formula; space group; case; method; result
nickel monoaluminide; Pm-3m, No. 221; osmium-for-aluminum substitution; DFT-r2SCAN; "Bader charge of Os -1.36 e; magnetic moment of Os 0 μB; relaxation volume 2.2 Å³; shortest Os-Ni distance 2.55 Å; shortest Os-Al distance 2.79 Å"
TiSi2; Fddd; interstitial Os; DFT-r2SCAN; "Bader charge of Os -2.76 e; magnetic moment of Os 0 μB; relaxation volume 27.4 Å³; shortest Os-Si distance 2.23 Å; shortest Os-Ti distance 2.58 Å"